Simulation summary

At the PBEsol level, Si at the (20-21)[1-210] symmetric tilt grain boundary in hcp Ru (1.39 solute atoms per nm²) (remark: the same calculation in r2SCAN missed its lab check) shows a segregation energy from its most stable site in bulk Ru (negative if bound) (most stable site) of -0.68 eV.